We ran DFT-HSE06 on rhombohedral V7Co6 (R-3m) and found that its calculated VBM–CBM gap is 0.00 eV. We ran DFT-HSE06 on tetragonal Tl2PtCl4Br2 (I4/mmm) and found that its calculated direct band gap is 2.654 eV and its hole eff. mass (directional harmonic avg.) is 1.101 m0. We ran DFT-PBEsol on the monoclinic YBiO4(001) surface (P2/c) (thickness t = 10.9 Å) and found that its specific surface energy is 1.14 J/m^2. We ran DFT-r2SCAN on rhombohedral Sc4Pd2Al (R-3m) and found that its electronic density of states near the Fermi level (within about 0.4 eV) is 0.739 states/eV per atom. When the (110) surface of Ga3PAs2 (Cmc21) (11.6 Å film) is calculated with DFT-PBEsol, the CBM depth below vacuum is 3.91 eV. We ran HSE12s on Sc_{Hf} in trigonal HfTiP (P31m) (substitution level 1/9) and found that its electronic density of states near the Fermi level (within about 0.4 eV) is 0.578 states/eV per atom. When the tetragonal Mn3Co4Ga(100) surface (I4/mmm) (thickness t = 6.0 Å) is calculated with DFT-HSE06, the electronic density of states near the Fermi level (within about 0.2 eV) is 0.308 states/eV per atom, the spin polarization around the Fermi energy is 2.13 % and the largest on-site spin moment is 3.902 μB. When Zn_{Ge} in tetragonal MnGaGe (P4/nmm) (substitution level 1/8) is calculated with DFT-PBEsol, the electronic density of states near the Fermi level (within about 0.4 eV) is 0.485 states/eV per atom, the spin polarization around the Fermi energy is -26.79 %, the total spin moment ms of the cell is 14.91 μB and the largest on-site spin moment is 1.975 μB.